Calculated properties

At the PBEsol level, the (100) AuCuSn₈ surface [No. 21] (6.4 Å film) shows a surface energy of 0.53 J/m2.
According to optB88-vdW, a two-dimensional structure of boron nitride (BN) [No. 187] (1 layer) has a conduction band minimum below the vacuum level of 1.23 eV. Measurements on BN (cubic, F-43m) find an electron affinity of -0.3 eV.